Computed values

At the HSE06 ΔSCF on r²SCAN+rVV10 geometries level, an N atom (in a molecule with no bond to the surface; bonded to H, C and Si; accepting an H bond from O) of intact adsorbed SiH2(NHtBu)2 on hydroxylated α-Al2O3(0001), with 15.3 bridging OH per nm² (coverage 0.73 per nm²) (remark: not checked against measurements) shows a core-level N 1s binding-energy shift (relative to N bonded to H, C and Si in gaseous SiH2(NHtBu)2) of -0.66 eV.

According to HSE06 hybrid DFT, Ba on Hf's site next to F on O's site in monoclinic HfO2 (P21/c) (on the O site with 3 Hf neighbours at a mean 2.08 Å, net spin 1 μB at charge -2 and 0 μB at charge -3) (remark: it has rearranged away from the named sites; one charge is never the lowest (negative U)) has a (2-/3-) CTL above the VBM of 5.54 eV and a (2-/3-) CTL below the CBM of 0.18 eV.

According to r²SCAN on HSE06 geometries, zinc replacing silicon in 3C-silicon carbide (F-43m, #216) (3C polytype, charge 0, spin 1, about C3v symmetry, nucleus: C with 3 Si at 1.84 Å and 1 Zn at 1.96 Å, 3.36 Å from the atom with the most spin) has a N↑ − N↓ in the atom's Voronoi cell of 0.037 electrons.

At the r²SCAN+rVV10 level, the reaction F* + H* → HF(g) (recombinative desorption) at the two atoms of one dimer (Ge-F and Ge-H) on otherwise passivated Si(001)-(2×1):Cl surface (2.36 nm² cell) (remark: not checked against measurements) shows an energy of reaction including desorption of the gaseous product of 1.78 eV, a reaction energy with the products still adsorbed of 1.40 eV and a desorption energy E<sub>des</sub> of the gaseous product of 0.38 eV.

According to r²SCAN+rVV10, Hf(NEtMe)4 adsorbed on bare Pd(111) (coverage 0.61 per nm², intact) (remark: this method missed its lab check) has an E<sub>ad</sub> (negative values indicate attraction to the surface) of -3.73 eV.

At the DD-PBE0 on HSE06 geometries level, germanium replacing indium complexed with zinc replacing indium in bixbyite indium oxide (charge +1, spin 1/2, on the In site with 6 O at a mean 2.18 Å and the In site with 6 O at a mean 2.19 Å, about C1 symmetry, nucleus: O with 1 Zn at 2.19 Å and 3 In at 2.26 to 2.43 Å, with the most spin) (remark: a lower, rearranged state exists) shows a ¹⁷O isotropic hyperfine coupling constant of -46.4 MHz, an A<sub>dip</sub>(¹⁷O) (A∥ = A<sub>iso</sub> + 2A_dip) of -101 MHz, a ¹⁷O quadrupolar coupling constant C<sub>Q</sub> of -11.9 MHz and a N↑ − N↓ in the atom's Voronoi cell of 0.662 electrons.

At the optB88-vdW//rev-vdW-DF2 level, cyclo[CH<sub>2</sub>CH<sub>2</sub>CH<sub>2</sub>CH<sub>2</sub>CH<sub>2</sub>CH<sub>2</sub>CHCH] on the Al/Cu-terminated η2-CuAl(001) surface (b < c < a setting) (remark: the same calculation in rev-vdW-DF2 missed its lab check on binding energies) shows a free energy of adsorption with harmonic vibrational contributions at 200 °C and 10 Pa of -0.17 eV, a free energy of adsorption with harmonic vibrational contributions at 300 °C and 10 Pa of 0.12 eV and a free energy of adsorption with harmonic vibrational contributions at 400 °C and 10 Pa of 0.40 eV.

According to rev-vdW-DF2, dissociation of one N(CH<sub>3</sub>)<sub>2</sub> ligand from adsorbed Mo((CH<sub>3</sub>)<sub>3</sub>CN)2(N(CH<sub>3</sub>)<sub>2</sub>)2, giving Mo((CH<sub>3</sub>)<sub>3</sub>CN)2(N(CH<sub>3</sub>)<sub>2</sub>)* and N(CH<sub>3</sub>)<sub>2</sub>*, on Mo(110) at a CO precoverage of 4.6 nm⁻² (1.75 nm² cell) (remark: this method missed its lab check on clean surfaces' barriers; any barrier to entering the layer is left out) has an apparent activation energy relative to the gas-phase reactant of -4.02 eV.

According to r²SCAN+rVV10 on r²SCAN geometries, (111) cleavage through a layer of interstitial H in rhodium (Rh) (Fm-3m, #225) (15.99 H per nm² or 1 per primitive cell of the plane, neutral cell, cut between atomic planes 2.19 Å apart) (remark: not checked against measurements) has a change in rigid work of separation per H atom relative to the pure crystal of -0.60 eV, a peak cohesive stress in unrelaxed cleavage, approximated by the stress at r2SCAN's peak-stress opening of 27.6 GPa and a relative change in peak traction compared with the pure crystal, estimated at the r2SCAN peak opening of -25.3 %.

According to harmonic transition-state theory on r²SCAN+rVV10//rev-vdW-DF2, the reaction Ru(cyclo[C(CHCH3)CHCHCHCH])* → Ru* + cyclo[C(CHCH3)CHCHCHCH]* on Ru/Si-terminated CsCl-type RuSi(110) precovered with 12.3 Si per nm² (0.97 nm² cell) (remark: the same calculation in rev-vdW-DF2 missed its lab check on clean surfaces' barriers; the surface itself rearranges) has a decadic logarithm of the forward rate coefficient in s⁻¹ at 200 °C of 0.3, a decadic logarithm of the forward rate coefficient in s⁻¹ at 300 °C of 2.7, a decadic logarithm of the forward rate coefficient in s⁻¹ at 400 °C of 4.4 and a log10 of the backward rate constant in site⁻¹ s⁻¹ at 300 °C and unit coverages of 0.4.

At the optB86b-vdW on r²SCAN geometries level, interstitial sodium (Na<sub>i</sub>) diffusion in TaTiN<sub>2</sub> (I4<sub>1</sub>/amd, #141) (an ordered alloy) (remark: not checked against measurements) shows an E<sub>m</sub> along [100] of 0.91 eV, an activation energy for migration in three dimensions of 0.96 eV, a solution energy at the highest saddle point, relative to bulk Na of 9.61 eV, an energy of the true interstitial relative to the lowest-energy configuration, in which it occupies a host site of 0.27 eV and a migration barrier for purely interstitial diffusion, without occupying a host lattice site of 0.67 eV.

At the ωB97M-V//ωB97X-D3(BJ) level, the gas-phase abstraction Pt(CH3)2(cod) + NH2 → Pt(CH2)(CH3)(cod) + NH3 (cod: 1,5-cyclooctadiene) shows an Eckart tunneling correction factor for the highest transition state at 100 °C of 4.9, an Eckart tunneling correction factor for the highest transition state at 200 °C of 2.7, an Eckart tunneling correction factor for the highest transition state at 300 °C of 2 and an Eckart tunneling correction factor for the highest transition state at 400 °C of 1.7.

At the r²SCAN+rVV10 level, 4L GaS (AbbA/CaaC/AbbA/BaaB) (sites lettered from the bottom, anions in capitals) shows an interlayer distance between the facing atomic planes of layers 1 and 2 from the bottom of 3.186 Å, an interlayer distance between the facing atomic planes of layers 2 and 3 from the bottom of 3.181 Å and an interlayer distance between the facing atomic planes of layers 3 and 4 from the bottom of 3.208 Å.

According to r2SCAN meta-GGA, the recoil ejection of Si from the surface of α-cristobalite SiO<sub>2</sub>(101) with 4.9 Si–H per nm² (kick along the outward normal to the Si atom, which has 4 Si-O bonds to the surface and lies 2.36 Å below the highest atom, 1.63 nm² cell at 0 K) (remark: on a coarse k-mesh that may miss the band edges) has a calculated slab band gap before the recoil of 7.44 eV.

At the RPBE + transition-state theory with a kT/h prefactor level, a Si dangling bond (backed by one Ge, one O and one Si) near the interface of HfO<sub>2</sub>/SiO<sub>2</sub> on Si<sub>0.75</sub>Ge<sub>0.25</sub>(001) strained to Si (0.6 Å into the Si0.75Ge0.25 from interface 1, the upper (001) face of Si0.75Ge0.25 against SiO2, total charge 0, reaction: Si-H + H2S → Si-SH + H2) (remark: one path at one site in one model; an end point may not be fully relaxed; the reactants have a lower arrangement; not checked against measurements) shows a base-10 logarithm of the zero-point-corrected forward rate in s⁻¹ at 125 °C of -32.1 and a base-10 logarithm of the zero-point-corrected forward rate in s⁻¹ at 400 °C of -13.5.

According to DD-r²SCAN, a nitrogen interstitial defect in cubic gallium arsenide (net spin 0 μB at charge +1 and 1 μB at charge 0, in a metastable form at charge +1) (remark: one charge would lose its carrier to a band) has a mass-weighted atomic displacement between the relaxed +1 and 0 charge states of 1.13 amu^½ Å and a largest shift in atomic position between the relaxed +1 and 0 charge states of 0.04 Å.